Computed values

At the HISS level, Cd replacing Si in 4H-SiC (h configuration on the Si sublattice, M(q = +1) = 3 μ_B, M(q = 0) = 2 μ_B) (remark: such values missed their lab check) shows a structural relaxation energy of the q = +1 state from the atomic positions of the q = 0 state of 0.31 eV, a Huang–Rhys factor on the q = +1 potential energy surface, starting from the q = 0 structure of 5.3, an energy of the effective phonon mode at charge +1, 1D configuration coordinate for the +1/0 transition of 47 meV, a structural relaxation energy of the q = 0 state from the atomic positions of the q = +1 state of 0.34 eV, a Huang–Rhys factor on the q = 0 potential energy surface, starting from the q = +1 structure of 5.5 and an energy of the effective phonon mode at charge 0, 1D configuration coordinate for the +1/0 transition of 52 meV. At the rev-vdW-DF2 level, surface decomposition of COOH* to CO2* + H* on the Si termination of Mo3Si(110) shows a transition-state O–H bond length for the bond being broken of 1.31 Å, a transition-state imaginary-mode wavenumber with immobile slab atoms, sign dropped of 1359 cm⁻¹, a total net Bader charge of the adsorbed species in the TS geometry of -1.40 e and a zero-point energy correction to the forward activation energy of -0.20 eV. At the r²SCAN-D4//ωB97X-D3(BJ) level, gaseous Mo(Me-amd)2 (name: bis(N,N'-dimethylacetamidinato)molybdenum) (remark: not checked against measurements) shows a first vertical ionization energy of 5.50 eV and an adiabatic ionization potential of 5.31 eV. According to HSE06 (partly with r²SCAN force constants) + T-matrix and Boltzmann transport, the Al interstitial in zinc-blende BAs (defect charge +1, concentration 1e20 cm⁻³, carrier-phonon scattering not included) (remark: the same calculation in r2SCAN missed its lab check on dopants that give free carriers; rough, as its electronic state depends on the k-points; the force constants are rough) has a phonon thermal conductivity at 200 K of 196 W m-1 K-1, a phonon thermal conductivity at 400 K of 107 W m-1 K-1 and a phonon thermal conductivity at 600 K of 83.0 W m-1 K-1.